Calculations on YFe2S3 [P-3m1] with GGA-PBEsol (remark: not the ground state) yield an elastic modulus C13 of 73.65 GPa, an elastic modulus C33 of 131.0 GPa, an elastic modulus C44 of 40.99 GPa, a largest atomic spin magnetic moment of 3.188 μB, a ν_VRH of 0.348 and a vL (polycrystal) of 5.160 km/s.
Calculations on WTiS3Te [P3m1] with HSE06+D3(BJ) yield an elastic modulus C13 of 14.98 GPa, an elastic modulus C33 of 85.27 GPa, an elastic modulus C44 of 16.25 GPa, a largest atomic spin magnetic moment of 0.077 μB and a ν_VRH of 0.273.
Calculations on GeHfO3 [R3m] with GGA-PBEsol yield an elastic modulus C13 of 82.98 GPa, an elastic modulus C33 of 124.9 GPa, an elastic modulus C44 of 40.87 GPa, a ν_VRH of 0.335, a vL (polycrystal) of 5.119 km/s and a vt (polycrystal) of 2.548 km/s.
With rVV10, we obtain for LuHBrI [P63mc] an elastic modulus C13 of 9.67 GPa, an elastic modulus C33 of 38.11 GPa, an elastic modulus C44 of 7.32 GPa and a ν_VRH of 0.268.
With GGA-PBEsol, we obtain for MgCdZn4Te6 [P3m1] an elastic modulus C13 of 27.35 GPa, an elastic modulus C33 of 88.46 GPa, an elastic modulus C44 of 14.66 GPa, a ν_VRH of 0.320, a vL (polycrystal) of 3.591 km/s and a vt (polycrystal) of 1.846 km/s.
Calculations on Cs2TeCl4Br2 [I4/mmm] with WC yield an elastic modulus C13 of 8.76 GPa, an elastic modulus C33 of 18.71 GPa, an elastic modulus C44 of 8.48 GPa, a ν_VRH of 0.251, a vL (polycrystal) of 2.368 km/s and a vt (polycrystal) of 1.365 km/s.
Calculations on ZrCoNiSi2 [I-4m2] with HISS yield an elastic modulus C13 of 123.4 GPa, an elastic modulus C33 of 290.5 GPa, an elastic modulus C44 of 125.1 GPa, a largest atomic spin magnetic moment of 1.612 μB, a ν_VRH of 0.244 and a vL (polycrystal) of 7.051 km/s.
With GGA-PBEsol, we obtain for ordered Sr0.5Ca0.5LiP [P-3m1] an elastic modulus C13 of 28.19 GPa, an elastic modulus C33 of 70.76 GPa, an elastic modulus C44 of 43.04 GPa, a ν_VRH of 0.183, a vL (polycrystal) of 6.094 km/s and a vt (polycrystal) of 3.795 km/s.
Calculations on PbAl2S4 [I422] with optB88-vdW yield an elastic modulus C13 of 20.96 GPa, an elastic modulus C33 of 117.3 GPa, an elastic modulus C44 of 22.66 GPa, a ν_VRH of 0.270, a vL (polycrystal) of 4.248 km/s and a vt (polycrystal) of 2.385 km/s.
With GGA-PBEsol, we obtain for NbGe2 [I4/mmm] an elastic modulus C13 of 79.21 GPa, an elastic modulus C33 of 337.2 GPa, an elastic modulus C44 of 157.9 GPa, a ν_VRH of 0.184, a vL (polycrystal) of 6.248 km/s and a vt (polycrystal) of 3.888 km/s.
Calculations on Sr3S2Se [P-3m1] with r²SCAN yield an elastic modulus C13 of 32.36 GPa, an elastic modulus C33 of 84.17 GPa, an elastic modulus C44 of 40.69 GPa, a ν_VRH of 0.226, a vL (polycrystal) of 4.901 km/s and a vt (polycrystal) of 2.916 km/s.
Calculations on MoTe3S8 [R-3m] with rVV10 yield an elastic modulus C13 of 13.63 GPa, an elastic modulus C33 of 36.27 GPa, an elastic modulus C44 of 6.47 GPa, a highest Γ-point phonon frequency of the simulation cell of 303.6 cm^-1, a largest atomic spin magnetic moment of 0.282 μB and a ν_VRH of 0.293.